First-principles data

At the r2SCAN meta-GGA level, CaAcAlS4 (space group P2_1/m) shows a formation energy of -2.1 eV per atom.
At the r2SCAN meta-GGA level, Sc4Ni3Au (space group R-3m) shows a formation energy of -0.5 eV per atom.
At the r2SCAN meta-GGA level, Y4CSeS2 (space group P2/m) shows a formation energy of -1.8 eV per atom.
According to r2SCAN meta-GGA, LaNiGe3 (space group Cmmm) has a formation energy of -0.6 eV per atom.
At the r2SCAN+rVV10 level, RbNpCl4 (space group C2/c) shows a formation energy of -2.4 eV per atom.
According to r2SCAN meta-GGA, SrCoGa (space group C2/m) has a formation energy of -0.2 eV per atom.
According to r2SCAN meta-GGA, CdTiTeO6 (space group P-31c) has a formation energy of -1.9 eV per atom.
According to r2SCAN meta-GGA, La4Cu3MoO12 (space group P21/m) has a formation energy of -2.6 eV per atom.
At the r2SCAN meta-GGA level, Ba2Pd6Sb (space group C2/m) shows a formation energy of -0.6 eV per atom.
At the r2SCAN+U level, CuP2TeO8 (space group P2_1/m) shows a formation energy of -1.9 eV per atom.
According to r2SCAN meta-GGA, Ni3Cu3Ga2 (space group Pmmm) has a formation energy of -0.2 eV per atom.
According to r2SCAN+rVV10, HfTa2Te6 (space group C2/m) has a formation energy of -0.6 eV per atom.
According to r2SCAN meta-GGA, KBeAlH6 (space group P312) has a formation energy of -0.1 eV per atom.
At the r2SCAN meta-GGA level, dhcp FeH (space group P63/mmc) shows a formation energy of 0.1 eV per atom.
According to r2SCAN+rVV10, C17H10BrNO4 (space group P21) has a formation energy of -0.1 eV per atom.
According to r2SCAN meta-GGA, Ba2PdGe2 (space group C2/m) has a formation energy of -0.7 eV per atom.